Simulation summary

Calculations on orthorhombic SrTi2O5 in No. 63 with r²SCAN + spin-orbit coupling yield an electronic band gap at the r2SCAN+SOC level of 2.75 eV.
With r²SCAN + spin-orbit coupling, we obtain for orthorhombic BaReH9 in No. 63 an electronic band gap at the r2SCAN+SOC level of 4.18 eV.
With r²SCAN + spin-orbit coupling, we obtain for orthorhombic Fr3KCl4 in No. 65 an electronic band gap at the r2SCAN+SOC level of 4.57 eV.
Calculations on monoclinic Na2BiIO6 in No. 14 with r²SCAN + spin-orbit coupling yield an electronic band gap at the r2SCAN+SOC level of 1.87 eV.